DFT results

hybrid DFT (HSE06) gives the (1 0 0) facet of tetragonal Pt8Fe (I4/mmm) (d_slab = 8.3 Å) (remark: doubtful: it includes the strain energy of another functional's geometry) a surface energy of 2.23 J/m2. PBEsol+SOC gives the (1 1 0) facet of cubic GaAu2Mn (Fm-3m) (d_slab = 4.5 Å) a surface energy of 1.01 J/m2. DFT (PBEsol) gives the (10-10) facet of trigonal Y3PSe2 (P-3m1) (d_slab = 13.8 Å) a surface energy of 1.30 J/m2. r2SCAN+rVV10+SOC gives the (100) surface of LaGaAl3 (I4mm) (8.5 Å film) (remark: doubtful: it includes the strain energy of another functional's geometry) a surface energy of 1.12 J/m2. r2SCAN+rVV10 predicts that the (311) surface of Pt3Al (Pm-3m) (3.5 Å film) (remark: doubtful: the cells may differ in a second way, such as a distortion that only some of them made, so their differences needn't come from the stated change) has a surface energy of 2.42 J/m2. hybrid DFT (HSE06) gives the (1 1 0) facet of cubic GaNiRuMg (F-43m) (d_slab = 6.3 Å) (remark: doubtful: it includes the strain energy of another functional's geometry) a surface energy of 1.80 J/m2. OFR2 predicts that the (001) surface of Ta2V2C3 (C2/m) (14.9 Å film) (remark: doubtful: it includes the strain energy of another functional's geometry) has a surface energy of 2.41 J/m2. MACE-MPA-0 (machine-learned potential) gives the (0 1 0) facet of monoclinic Hf2S3 (C2/m) (d_slab = 21.2 Å) a surface energy of 0.52 J/m2. DFT-LDA predicts that the (1 0 0) facet of orthorhombic Ag2S3 (Fdd2) (d_slab = 12.0 Å) (remark: doubtful: it includes the strain energy of another functional's geometry) has a surface energy of 0.51 J/m2. SevenNet-l3i5 (machine-learned potential) gives the (1 0 1) facet of tetragonal Zn4AgSr5 (P4/mmm) (d_slab = 3.7 Å) a surface energy of 0.44 J/m2. hybrid DFT (HSE06) predicts that the (110) surface of Sc4PtIn3 (P4/mmm) (4.6 Å film) (remark: doubtful: it includes the strain energy of another functional's geometry) has a surface energy of 1.03 J/m2. DFT-LDA gives the (1 0 0) facet of monoclinic ordered Zr0.5Ti0.5Ge0.5Si1.5 (C2) (d_slab = 4.3 Å) (remark: doubtful: it includes the strain energy of another functional's geometry) a surface energy of 1.66 J/m2. mBEEF predicts that the (100) surface of MgPtPd4 (Cmmm) (3.9 Å film) (remark: doubtful: it includes the strain energy of another functional's geometry) has a surface energy of 1.58 J/m2. DFT (r2SCAN) gives the (11-20) facet of rhombohedral NiPt2Co (R-3m) (d_slab = 12.0 Å) a surface energy of 2.16 J/m2. rev-vdW-DF2 gives the (1 1 0) facet of monoclinic AgBaAsTe3 (P2_1/m) (d_slab = 7.8 Å) (remark: doubtful: it includes the strain energy of another functional's geometry) a surface energy of 0.42 J/m2. DFT (r2SCAN) gives the (1 0 0) facet of tetragonal Ga3V5 (I-4m2) (d_slab = 7.3 Å) a surface energy of 2.35 J/m2. DFT (r2SCAN) gives the (11-20) surface of Sc4Au3In (R-3m) (7.2 Å film) a surface energy of 1.14 J/m2. hybrid DFT (HSE06) gives the (1 0 0) facet of tetragonal PdSrP (I4_1md) (d_slab = 10.5 Å) (remark: doubtful: it includes the strain energy of another functional's geometry) a surface energy of 1.03 J/m2. DFT (PBEsol) gives the (0001) surface of Fe2Co2Ge (R-3m) (4.1 Å film) a surface energy of 2.75 J/m2. hybrid DFT (HSE06) predicts that the (0 0 1) facet of tetragonal SnNbHf (I4/mmm) (d_slab = 22.7 Å) (remark: doubtful: it includes the strain energy of another functional's geometry) has a surface energy of 1.26 J/m2. AM05 predicts that the (0 0 1) facet of monoclinic Ni6Pt2Fe (C2/m) (d_slab = 21.6 Å) (remark: doubtful: it includes the strain energy of another functional's geometry) has a surface energy of 2.86 J/m2. r2SCAN+D3(BJ)+SOC gives the (1 0 0) facet of tetragonal InIr2Hf (I4/mmm) (d_slab = 4.3 Å) (remark: doubtful: it includes the strain energy of another functional's geometry) a surface energy of 2.39 J/m2. r2SCAN+D3(BJ) predicts that the (1 0 0) facet of tetragonal ordered CdSe0.8Te0.2 (I-4) (d_slab = 14.6 Å) has a surface energy of 0.75 J/m2. PET-MAD-S 1.6 (machine-learned potential) gives the (1 0 0) facet of tetragonal Ga2Ti2Hf (P4/mbm) (d_slab = 7.2 Å) a surface energy of 2.24 J/m2.